DFT results

R-phase bismuth ferrite, lithium-for-iron substitution (LiFe), 1-in-8 replacement by r2SCAN+rVV10 → total spin moment per cell 3 μB, highest spin moment of any atom 3.870 μB
kyanite (Al$_{2}$SiO$_{5}$), bismuth-for-silicon substitution (BiSi) (site 1 of 2), 1-in-4 replacement by optB88-vdW → total spin moment per cell 1 μB, highest spin moment of any atom 0.217 μB